Computed values

bixbyite In2O3, complex of In-site Ge and O-site N, charge +3, spin 1/2, on the In site with 6 O at a mean 2.19 Å, about C1 symmetry, nucleus: In with 5 O at 2.12 to 2.15 Å, 2.88 Å from the atom with the most spin by PBEsol on HSE06 geometries (remark: the isotropic part lacks core polarization) -> A_iso(¹¹⁵In) -10.6 MHz, anisotropic ¹¹⁵In hyperfine interaction constant b (A∥ = a + 2b) 1.53 MHz
monoclinic InGaZnO4 in P2/m, #10, O interstitial, Ga and Zn ordered in rows, charge -1, spin 1/2, about Cs symmetry, nucleus: In with 6 O at 2.12 to 2.24 Å, 5.96 Å from the atom with the most spin, mean of 2 alike by PBEsol on HSE06 geometries (remark: this charge is never the stable one; the state is in doubt; the isotropic part lacks core polarization) -> A_iso(¹¹⁵In) -3.73 MHz, anisotropic ¹¹⁵In hyperfine interaction constant b (A∥ = a + 2b) 1.57 MHz